Calculated properties

With DFT (PBEsol), we obtain for EuMnCoAs2 in I-4m2 (+2.4% uniaxial strain along [110], other dimensions held) a largest on-site spin moment of 6.680 μ_B, a ΔE vs. the undeformed cell of 6.387 meV per atom and a tension-positive uniaxial stress of 5.128 GPa.